Simulation summary

Ni3Sn2 (Pnma), (001) facet by r²SCAN → molecular H2O adsorption energy (DFT, r2SCAN) -0.23 eV
Au7C4Ta6 (R3m), (0001) facet by r²SCAN → molecular H2O adsorption energy (DFT, r2SCAN) -0.27 eV
Heusler Co2FeSi, (110) facet by r²SCAN → molecular H2O adsorption energy (DFT, r2SCAN) -0.52 eV
La3PbS8Sb4Se4 (Pm), (001) facet by r²SCAN → molecular H2O adsorption energy (DFT, r2SCAN) -0.61 eV
O2Sb5Tl13 (P2/c), (010) facet by r²SCAN → molecular H2O adsorption energy (DFT, r2SCAN) -0.23 eV
Ti2Ta3Au2 (I4/mmm), (001) surface by r²SCAN → molecular H2O adsorption energy (DFT, r2SCAN) -0.31 eV
W6GeSi (P4mm), (001) surface by r²SCAN → molecular H2O adsorption energy (DFT, r2SCAN) -0.24 eV
Ge3LaNi3 (C2/m), (113) facet by r²SCAN → molecular H2O adsorption energy (DFT, r2SCAN) -0.82 eV
CuNiO2 (R-3m), (01-12) facet by r²SCAN → molecular H2O adsorption energy (DFT, r2SCAN) -0.59 eV
Ru3IrZnGa3 (R-3m), (11-20) surface by r²SCAN → molecular H2O adsorption energy (DFT, r2SCAN) -0.51 eV
Mg3Ti4N4 (P-3m1), (0001) surface by r²SCAN → molecular H2O adsorption energy (DFT, r2SCAN) -0.38 eV
N4NbTi3 (Pm-3m), (100) facet by r²SCAN → molecular H2O adsorption energy (DFT, r2SCAN) -0.66 eV
CNb2Tl (R-3m), (0001) facet by r²SCAN → molecular H2O adsorption energy (DFT, r2SCAN) -0.22 eV
C3Ga2V4 (P63/mmc), (0001) facet by r²SCAN → molecular H2O adsorption energy (DFT, r2SCAN) -0.46 eV
filled skutterudite BaFe4Sb12, (100) facet by r²SCAN → molecular H2O adsorption energy (DFT, r2SCAN) -0.71 eV
C10Hf15Pb6 (P-3m1), (0001) facet by r²SCAN → molecular H2O adsorption energy (DFT, r2SCAN) -0.10 eV